According to HSE12, the (100) surface of CsGeTaS5 [P-1] (13.2 Å film) has a conduction band minimum below the vacuum level of 3.57 eV.
According to PBEsol, a film, in (110) orientation, of O₃SrTc (~10 Å thick, indexed on the ordered crystal's axes, outermost O replaced by S) has a conduction band minimum below the vacuum level of 4.05 eV.
According to PBEsol, GaIn₄P₄Sb (100) [Imm2, no. 44] (slab thickness = 8.4 Å) has a conduction band minimum below the vacuum level of 4.01 eV.
According to TASK, KRhSe₂ (101̄0) [P3̄m1, no. 164] (slab thickness = 9.9 Å) has a conduction band minimum below the vacuum level of 3.08 eV.